Calculated properties

Experiment gives unstrained ZnSe (F-43m) an electronic permittivity of 6 and a refractive index of 2.4 (mean value). At the DFT-PBEsol level, sphalerite ZnSe (-1% isotropic strain within the (001) plane) (remark: doubtful) shows a direction-averaged optical dielectric constant of 7.452 and a directionally averaged long-wavelength refractive index of 2.730.
According to DFT (LDA), TiSiC$_{2}$ (P3m1) has a direction-averaged optical dielectric constant of 12.94 and a directionally averaged long-wavelength refractive index of 3.597.
Experimentally, GaN (F-43m) has an electronic permittivity of 5.35 (zinc blende, single crystal, 300 K). At the DFT-PBE level, cubic GaN shows a direction-averaged optical dielectric constant of 6.121.
According to DFT-PBEsol, In4Al2P5As (Pmm2) (remark: doubtful) has a direction-averaged optical dielectric constant of 10.43 and a directionally averaged long-wavelength refractive index of 3.229.
At the DFT-PBE level, ordered Hf$_{0.5}$Zr$_{0.5}$O$_{2}$ (P$\bar{4}$m2) (uniaxial ε_[110] = +1.6%, ε$_{⊥}$ = 0) shows a direction-averaged optical dielectric constant of 5.264 and a directionally averaged long-wavelength refractive index of 2.294.
At the DFT-PBEsol level, ordered Hf$_{0.25}$Zr$_{0.75}$O$_{2}$ (P$\bar{4}$2m) (-3% biaxial strain parallel to (110), zero out-of-plane strain) shows a direction-averaged optical dielectric constant of 5.567 and a directionally averaged long-wavelength refractive index of 2.360.
At the RPBE level, MgSiN2 (R-3m) shows a direction-averaged optical dielectric constant of 5.091.
Experimentally, unstrained Sb2S3 (amorphous) has a refractive index of 2.943 (at 800 nm, ellipsometry). Experimentally, unstrained Sb2S3 (phase not stated) has an electronic permittivity of 7.2 (single crystal, in the basal plane, 90 K, far-infrared reflectivity). According to PBE+D3(BJ), Sb$_{2}$S$_{3}$ (C2/m) (-1.5% isotropic strain within the (001) plane) (remark: doubtful) has a direction-averaged optical dielectric constant of 13.43 and a directionally averaged long-wavelength refractive index of 3.665.
At the DFT-PBE level, AgBiO$_{2}$ (R$\bar{3}$m) (+1.5% biaxial strain parallel to (0001), zero out-of-plane strain) shows a direction-averaged optical dielectric constant of 6.406, a directionally averaged long-wavelength refractive index of 2.531, a Δn (n$_{e}$ − n$_{o}$) of -0.298 and a frequency of the lowest Γ-point optical mode (negative values denote imaginary frequencies) of -27.47 cm-1.
At the DFT-PBE level, Tl2InGaSe4 (I-42m) (+1.5% uniaxial strain along [001]) (remark: doubtful) shows a direction-averaged optical dielectric constant of 9.017 and a directionally averaged long-wavelength refractive index of 3.003.
According to DFT-PBE, ordered Sc$_{0.5}$Al$_{0.5}$N (P4/mmm) (-2% isotropic strain within the (110) plane) (remark: doubtful) has a direction-averaged optical dielectric constant of 9.277.
At the DFT-PBE level, ZrSi$_{7}$C$_{8}$ (P3m1) (remark: doubtful) shows a direction-averaged optical dielectric constant of 9.908 and a directionally averaged long-wavelength refractive index of 3.148.